Computed values

Q: What does RPBE//rev-vdW-DF2 give for the reaction Ru(EtCp)(dmpd)* → Ru(EtCp)* + dmpd* on Ru(10-15) (dmpd: 2,4-dimethylpentadienyl)?
A: The transition-state energy relative to the adsorbed reactant is 0.14 eV and the apparent activation barrier, referenced to the gas-phase reactant is -1.40 eV.

Q: What does r²SCAN+rVV10 give for the band of the Zn-C stretch of CH2 bonded to C and Zn (one mode per cell) at the reacting site after the step ZnEt2 → ZnEt* + Et* on pristine Ir(111) (cell covering 1.0 square nanometres) (remark: such values missed their lab check in r2SCAN+rVV10; noisy force constants; the product may have lower forms)?
A: The harmonic vibrational wavenumber ν̃ is 524 cm⁻¹ and the harmonic frequency ω of the deuterated analog (D for H) is 480 cm⁻¹.

Q: What does optB88-vdW//rev-vdW-DF2 give for Rh(EtCp)(cod) adsorbed on Rh(211) precovered with 7.9 NH per nm² (1.78 nm² cell, cod: 1,5-cyclooctadiene) (remark: the same calculation in rev-vdW-DF2 missed its lab check on clean surfaces; an adsorbate's ring lies on the surface, and has nearly left its metal; an adsorbed state may be short-lived; it binds differently on the clean surface)?
A: The E_ads − E_ads(clean surface), positive if weaker is 2.00 eV.

Q: What does rev-vdW-DF2 give for atomic N on the ferromagnetic Co(0001) surface (the most weakly bound atom of an adsorbed layer of 10.5 N atoms/nm² (5 per cell), with the others left on the surface, most stable site)?
A: The vibrational wavenumber of N in the frozen host (lowest of its three modes) is 483 cm⁻¹, the middle of the three vibrational frequencies of N (host atoms fixed) is 572 cm⁻¹ and the largest of the three nitrogen vibration frequencies in the rigid-lattice approximation is 598 cm⁻¹.